Simulation summary

At the mBEEF level, Hf5RhRu4 [No. 123] shows a density of states within about 0.2 eV of the Fermi energy of 0.331 states/eV per atom.
According to DFT-LDA, TiIr2Ga [No. 139] has a density of states within about 0.2 eV of the Fermi energy of 0.256 states/eV per atom and an average Fermi velocity of 7.208 10⁵ m/s.
According to GGA-PBEsol, CaYPd5AsP [No. 99] has a density of states within about 0.2 eV of the Fermi energy of 0.248 states/eV per atom.
At the HSE level, cubic perovskite BaNbO3 [No. 221] (under 6 GPa pressure) shows a density of states within about 0.2 eV of the Fermi energy of 0.169 states/eV per atom.
At the HSE06+D3(BJ) level, WV2S4Se2 [No. 187] (using the WTa2S4Se2 cell parameters) shows a density of states within about 0.2 eV of the Fermi energy of 0.070 states/eV per atom, a spin polarisation in the vicinity of the Fermi level of 33.08 % and a maximum atom-resolved spin moment of 1.256 μ_B.
According to GGA-PBEsol, Pt4Ag3Sn [No. 139] (biaxial ε_∥ = +2.4%, (110) plane) (remark: doubtful: the k-mesh, or the interpolation on it, may be too coarse) has a density of states within about 0.2 eV of the Fermi energy of 0.374 states/eV per atom.
At the vdW-DF3-opt1 level, RuCo4Al5 [Cmmm] shows a density of states within about 0.2 eV of the Fermi energy of 0.294 states/eV per atom.
According to DFT-LDA, ordered In0.5Ga0.5As0.25Sb0.75 [No. 166] (remark: doubtful) has a density of states within about 0.2 eV of the Fermi energy of 0.559 states/eV per atom.
According to AM05, Al3Cu4 [No. 139] (-0.5% strain applied along the [001] axis) has a density of states within about 0.2 eV of the Fermi energy of 0.193 states/eV per atom.
According to LDA (VWN), YCuSi [No. 129] has a density of states within about 0.2 eV of the Fermi energy of 0.386 states/eV per atom.
At the optB86b-vdW level, Rh7Ag [No. 225] ((001) in-plane biaxial strain of +2.4%, no out-of-plane cell relaxation) shows a density of states within about 0.2 eV of the Fermi energy of 1.723 states/eV per atom.
According to mBEEF, Ga4AlN2As3 [R3m] (+2% uniaxial strain along [1-100]) has a density of states within about 0.2 eV of the Fermi energy of 0.060 states/eV per atom.